Simulation summary

- C15H12CoN6O3 (P-1, triclinic): r²SCAN+rVV10 calculated band gap 1.26 eV
- RhPd5Pt6 (Immm, orthorhombic): r2SCAN meta-GGA Rh magnetic moment 1.21 μ_B
- SrCaAg2 (Pmma, orthorhombic): r2SCAN meta-GGA Ag 4d electron count per atom (filled states) 9.9, mean energy of the filled silver 4d states measured from the Fermi level -5.08 eV
- KGeVTe3 (P21/m, monoclinic): HSE06 hybrid DFT calculated band gap 0.38 eV